Q: What does r2SCAN+rVV10 give for ZnSnClF3 in R3m?
A: The volume is 21.9 Å³/atom.

Q: What does DFT-r2SCAN give for the (011) surface of Mg3(BO3)2 in Pnnm?
A: The surface energy is 0.92 J/m2.

Q: What does r2SCAN+U give for La₁₆Ni₇VO₂₄F₁₆ in P1, triclinic (remark: the magnetic order is undecided)?
A: The magnetic moment is 0.05 μB/atom.

Q: What does DFT-r2SCAN give for Hf₃Pt₂CuInSn₂(031) surface in Imm2, orthorhombic?
A: The surface energy is 1.71 J/m2.

Task: estimate the r2SCAN+rVV10 result for BaY₂Hf₄S₁₂ (barium yttrium hafnium sulfide) in C2/m, monoclinic.
Answer: volume 25.7 Å³/atom

Q: What does HSE06 with spin-orbit coupling where it matters, at 300 K give for zinc metagermanate in C2/c, monoclinic?
A: The density-of-states mass of the electrons in HSE06 is 0.31 mₑ.

Q: What does DFT-r2SCAN give for TaGaSn in P4/nmm?
A: The magnetic moment is 0.00 μB/atom.

Task: estimate the DFT-r2SCAN result for the Fe-Ni compound Fe₂Ni₇ in P3̄1m, trigonal (remark: 62% if the elements aren't told apart).
Answer: share of the equilibrium shape on its main form of face 41 %

Q: What does DFT-r2SCAN give for Cu₄Te₂SeF in I4̄2m, tetragonal?
A: The volume is 20.3 Å³/atom.

Task: estimate the DFT-r2SCAN result for Na₇EuBe₈SiO₄(AsO₄)₇ in P1, triclinic.
Answer: volume 12.2 Å³/atom

Task: estimate the DFT-r2SCAN result for Ni3Ti-type ZrPd₃.
Answer: bulk modulus 187 GPa

Q: What does DFT-r2SCAN give for the (110) facet of Mo-Co-Zn compound MoCo₂Zn in Fm3̄m, cubic?
A: The work function is 4.67 eV.

Task: estimate the r2SCAN+rVV10 result for MgZnGaSbN4 in Pc.
Answer: bulk modulus 155 GPa

Task: estimate the optB86b-vdW result for Cs₂K₇Sb₃ (cesium potassium antimonide) in P3̄m1, trigonal.
Answer: density 3.27 g/cm³ and energy above competing phases 0 meV/atom

Q: What does DFT-r2SCAN give for Y(BF₄)₃ in Fm3̄c, cubic?
A: The bulk modulus is 36 GPa.

Q: What does DFT-r2SCAN give for chalcopyrite silver aluminum diselenide in I4̄2d, tetragonal?
A: The formation energy is -0.74 eV/atom.

Task: estimate the RPBE result for the (100) surface of Mg2Ir2Zn in Immm.
Answer: adsorption energy of C by RPBE 2.18 eV

Q: What does r2SCAN+rVV10 give for V_{O}× in Ba₂AuO₃ (barium gold oxide) in Cmcm, orthorhombic?
A: The change of the net moment by a vacancy is 0.00 μB.

Task: estimate the RPBE result for the (010) facet of Ca₄InO (calcium indium oxide) in Cmcm, orthorhombic (remark: on (010), next to Ca and In).
Answer: energy of N2's fragments side by side in RPBE -0.66 eV

Task: estimate the DFT-r2SCAN result for the Pd-Fe-Ga compound Pd₂FeGa in I4/mmm, tetragonal.
Answer: magnetic moment 0.00 μB/atom

Task: estimate the DFT-r2SCAN result for Ni9Ir2Zn in P-3m1.
Answer: magnetic moment 0.69 μB/atom

Task: estimate the DFT-r2SCAN result for the (13-2) surface of Ti5V4C6 in P21/m.
Answer: work function 4.05 eV

Q: What does DFT-r2SCAN give for Sr₄Ta₂O₉ (strontium tantalum oxide) in P2₁/c, monoclinic?
A: The density is 6.60 g/cm³, the energy above competing phases is -7 meV/atom and the cohesive energy is 6.52 eV/atom.

Q: What does DFT-r2SCAN give for Na₃AgMo₂O₈ (sodium silver molybdenum oxide) in R3̄m, rhombohedral?
A: The density is 4.33 g/cm³, the energy above competing phases is 2 meV/atom and the cohesive energy is 4.87 eV/atom.